Calculations on orthorhombic SiSe₂ [Cmce, No. 64] with r2SCAN+rVV10 yield a density of 3.93 g/cm³ and a cohesive energy of 3.91 eV per atom. Measurements on SiSe2 (Ibam) find a density of 3.65 g/cm³. Measurements on SiSe2 (phase not stated) find a cohesive energy of 3.61 eV per atom (heats of formation).